DFT results

Crystal	Space group	System	Functional	Remark	Result
PrBi2O4Br	P4/mmm, tetragonal	-	r2SCAN	-	polaron mass for holes 2.3 m0
TlRuO4Cl	C2/m	-	r²SCAN+rVV10 shifted to the HSE06 gap	-	coefficient of direct absorption for 589 nm light 15 per μm
Zr2RhAu	P4/mmm, tetragonal	-	r2SCAN	-	principal EFG component Vzz at the Au site -7.52 ×10²¹ V/m²; (Vxx − Vyy)/Vzz at the Au site 0.00; abs(CQ) for Au 99.5 MHz; frequency of the uppermost Au NQR line 49.7 MHz
CaIrGa3	I4mm, tetragonal	-	r2SCAN	-	principal EFG component Vzz at the Ir site -2.12 ×10²¹ V/m²; (Vxx − Vyy)/Vzz at the Ir site 0.00
AuSn5As4	I4/mmm, tetragonal	Mössbauer hyperfine parameters of 197Au	r2SCAN	-	quadrupolar splitting for Au -0.16 mm/s
ZrP2O7	Pnnm	Nb on Zr's site	r²SCAN with HSE06 band edges	The perfect crystal gains by a distortion that a defect or a carrier set off in another calculation, so it is probably unstable at 0 K, and these numbers are for the undistorted form	no-phonon line energy for hole trapping by the defect in charge state 0 3.91 eV; relaxation energy for hole capture in charge state 0 1.15 eV; mean energy of the phonons coupled to hole capture by a centre of charge 0 111 meV; classical activation energy for non-radiative capture of a hole by the defect with charge 0 1.66 eV; luminescence peak if a centre of charge 0 captures a hole radiatively 2.76 eV; FWHM at 300 K of the luminescence from hole capture by a centre of charge 0 0.85 eV
Zr4Fe3Rh	Pmmm, orthorhombic	-	r²SCAN + spin-orbit coupling	-	orbital magnetic moment of rhodium with spins along the a axis 0.019 μ_B; m_orb(Rh) for M ∥ c 0.016 μ_B
ordered Cd0.2Zn0.8Se	I-4m2, tetragonal	-	r2SCAN	-	root-mean-square displacement of Cd along one axis at 298 K 0.132 Å; root-mean-square displacement of Zn along one axis at 298 K 0.118 Å; root-mean-square displacement of Se along one axis at 298 K 0.104 Å
IrMoSe4	P1	-	r²SCAN+rVV10	-	hole effective mass at 5° from the a* axis 1.3 m0; mh at 8° to [001] 1.9 m0; hole effective mass mh* at 9° from [010] 2.8 m0
SrMn2As2	I4/mmm	-	r²SCAN + spin-orbit coupling	-	magnetocrystalline anisotropy (MCA) 0.15 meV per magnetic atom
a-SiO2 with a Ni3Y metal gate	-	-	r2SCAN	a learned potential made the glass	unrelaxed work of separation 1.672 J m⁻²
BaAuZnGe2	I-4m2, tetragonal	-	r2SCAN	-	elastic constant C12 34.2 GPa; elastic constant C44 15.2 GPa
Zr3Mn2Al	P4/mmm, tetragonal	-	r²SCAN + spin-orbit coupling	-	m_orb(Mn) for M ∥ c -0.003 μ_B; orbital magnetic moment of manganese with spins along the a axis 0.002 μ_B
Bi6GeSe10	R-3m, rhombohedral	-	HSE06 + spin-orbit coupling	-	intrinsic electrical conductivity in the c direction divided by the relaxation time at 300 K 0.0039 ×10¹⁸ per Ω m s
LaCuSe2	P21/c	La on Cu's site	HSE06	-	ε(2+/+) − Ev 1.36 eV; Ec − ε(2+/+) 0.36 eV
Pb4Zr3TiO12	Cm	holes	HSE06 + spin-orbit coupling	-	peak thermoelectric power factor per relaxation time at 900 K 64 ×10¹⁰ W/(m K² s)